Calculated properties

[r2SCAN] Li2ScInO4 in I-4m2: bulk modulus B0 = 114 GPa
[r2SCAN] CuAl2PN4 in I-4: bulk modulus B0 = 223 GPa
[r2SCAN] YNi4In in F-43m: bulk modulus B0 = 148 GPa
[r²SCAN+U] LiMg14Ni4TcO20 in P-1: bulk modulus B0 = 176 GPa
[r²SCAN+rVV10] MgHg3S4 in P-43m: bulk modulus B0 = 61 GPa
[LDA] NaScSnO4 in Pmc21: bulk modulus B0 = 129 GPa
[r2SCAN] TbYF6 in P321: bulk modulus B0 = 139 GPa
[r²SCAN+rVV10] indium arsenate (InAsO4) in Pnma: bulk modulus B0 = 86 GPa